orthorhombic Ga$_{2}$AlN$_{3}$ (space group Imm2)
functional: PBEsol+D3
electron effective mass m*: 0.21 m_0

trigonal PbZnSSe (space group P3m1)
functional: LDA
electron effective mass m*: 0.35 m_0